r²SCAN gives Ni diffusion via vacancies in hafnium diboride (space group #191) (substitutional on the Hf site, paired with V_Hf) a Bader charge of Ni (at the transition state) of 0.00 e, a magnetic moment of Ni (at the transition state) of 0 μB, a relaxation volume (at the transition state) of 0.4 Å³, a shortest Ni-B distance (at the transition state) of 2.12 Å and a shortest Ni-Hf distance (at the transition state) of 2.60 Å.

r²SCAN gives Ni at the Ti position in titanium disilicide (space group #63) a Bader charge of Ni of -0.53 e, a magnetic moment of Ni of 0 μB, a relaxation volume of 0.5 Å³ and a shortest Ni-Si distance of 2.17 Å.

r²SCAN gives an added Ni atom in CoSi2 (space group Fm-3m) (having taken the site of one Co, which it pushed off) a Bader charge of Ni of -1.14 e, a magnetic moment of Ni of 0 μB, a relaxation volume of 3.4 Å³ and a shortest Ni-Si distance of 2.32 Å.

r²SCAN on r²SCAN+rVV10 geometries predicts that a surface Ni atom (bonded to H and 9 Ni, and to N of the adsorbate; 0.2 Å above the adsorbate-free surface's top heavy atom) beside the adsorbed product of the step NH3 → NH2* + H* (NH3 dissociates at a bond to H) on bare Ni(111) (coverage 1.20 per nm²) (remark: the product may have lower forms) has a Bader charge of Ni (ground state) of 0.26 e, a Bader charge of Ni (with the core hole, counting its charge) of 0.36 e, a local spin moment of Ni (ground state) of 0.64 μB and a local spin moment of Ni (with the core hole) of -0.01 μB.

r²SCAN predicts that Ni on Ta's site in Ta4N5 (space group I4/m) has a Bader charge of Ni of 0.80 e, a magnetic moment of Ni of 0.9 μB, a relaxation volume of -0.6 Å³ and a shortest Ni-N distance of 1.92 Å.